Simulation summary

Ac<sub>2</sub>MgNi<sub>2</sub> [P4/mbm], (110)-oriented surface, spin-restricted
functional: r²SCAN
surface energy: 0.9 J/m2

PbAs<sub>2</sub>O<sub>6</sub> [P-31m]
functional: G0W0 with spin-orbit coupling
calculated bandgap energy: 4.5 eV